Within HSE06, In4Pd5Zr(110) surface [P4/mmm] (4.7 Å thick film) is found to have a density of states within about 0.2 eV of the Fermi level of 0.402 states/eV per atom. Within r2SCAN+SOC, the (101) surface of NbAu2Zn3 [P4/mmm] (11.1 Å film) is found to have a density of states within about 0.2 eV of the Fermi level of 0.503 states/eV per atom. PtSnTaS6 [Cm] was studied in r2SCAN+rVV10, where its density of states within about 0.2 eV of the Fermi level equals 0.404 states/eV per atom. Zn2AuMn(100) surface [I-4m2] (4.0 Å thick film) was studied in r2SCAN, where its density of states within about 0.2 eV of the Fermi level equals 0.518 states/eV per atom and its largest spin moment on one atom equals 4.397 μB. Within BLYP, HfTi2C [Cmmm] is found to have a density of states within about 0.2 eV of the Fermi level of 0.831 states/eV per atom and a mean Fermi velocity of 2.792 10⁵ m/s. Within r2SCAN, Pt3Mn(0001) surface [P63/mmc] (6.7 Å thick film) is found to have a density of states within about 0.2 eV of the Fermi level of 0.845 states/eV per atom and a largest spin moment on one atom of 4.246 μB. CuNi2Ti(100) surface [Pmmn] (8.3 Å thick film) was studied in r2SCAN, where its density of states within about 0.2 eV of the Fermi level equals 0.625 states/eV per atom. Within PBEsol, the (001) surface of WCr2 [I4/mmm] (13.2 Å film) is found to have a density of states within about 0.2 eV of the Fermi level of 0.830 states/eV per atom, a spin polarisation near the Fermi level of 11.30 % and a largest spin moment on one atom of 2.029 μB. Within rev-vdW-DF2, GaNi2Y(11-20) surface [R-3m] (12.3 Å thick film) is found to have a density of states within about 0.2 eV of the Fermi level of 0.712 states/eV per atom. Within r2SCAN+SOC, Heusler InPt2Sc(110) surface (11.5 Å thick film) (remark: doubtful) is found to have a density of states within about 0.2 eV of the Fermi level of 0.461 states/eV per atom. Within HSE06, Ag2LaCa2Ge2(11-20) surface [R-3m] (11.4 Å thick film) is found to have a density of states within about 0.2 eV of the Fermi level of 0.377 states/eV per atom. The (110) surface of ScIrGa2 [Cmcm] (7.7 Å film) was studied in rev-vdW-DF2, where its density of states within about 0.2 eV of the Fermi level equals 0.599 states/eV per atom. Within rev-vdW-DF2, TaHfSe [P4/nmm] is found to have a density of states within about 0.2 eV of the Fermi level of 0.619 states/eV per atom. The (110) surface of Y2PtIn [P4/mmm] (7.5 Å film) was studied in rMS-RPBEl (remark: doubtful), where its density of states within about 0.2 eV of the Fermi level equals 0.931 states/eV per atom. Within HSE06, Al4Ni2HfY [Amm2] is found to have a density of states within about 0.2 eV of the Fermi level of 0.209 states/eV per atom. NiPd3Co2(11-20) surface [P3m1] (3.9 Å thick film) was studied in HSE06, where its density of states within about 0.2 eV of the Fermi level equals 0.237 states/eV per atom, its spin polarisation near the Fermi level equals 10.67 % and its largest spin moment on one atom equals 2.320 μB. Within HSE06, Sc2SbTe [P63/mmc] is found to have a density of states within about 0.2 eV of the Fermi level of 0.484 states/eV per atom. AlInZr2(100) surface [I-4m2] (10.4 Å thick film) was studied in TM, where its density of states within about 0.2 eV of the Fermi level equals 0.855 states/eV per atom. Within r2SCAN, Pd3Sb2(010) surface [Ibam] (16.3 Å thick film) is found to have a density of states within about 0.2 eV of the Fermi level of 0.391 states/eV per atom. Within r2SCAN, SnScY(101) surface [P4/nmm] (7.7 Å thick film) is found to have a density of states within about 0.2 eV of the Fermi level of 1.440 states/eV per atom. MoW4Nb5(101) surface [P4/mmm] (9.4 Å thick film) was studied in HSE06, where its density of states within about 0.2 eV of the Fermi level equals 0.672 states/eV per atom. Within r2SCAN+rVV10, YLa2Mg [I-4m2] is found to have a density of states within about 0.2 eV of the Fermi level of 1.407 states/eV per atom and a mean Fermi velocity of 2.516 10⁵ m/s. Within r2SCAN+SOC, PtCuSb(110) surface [F-43m] (12.9 Å thick film) is found to have a density of states within about 0.2 eV of the Fermi level of 0.461 states/eV per atom. Al2NiTi(11-20) surface [P3m1] (7.0 Å thick film) was studied in vdW-DF-cx, where its density of states within about 0.2 eV of the Fermi level equals 0.801 states/eV per atom.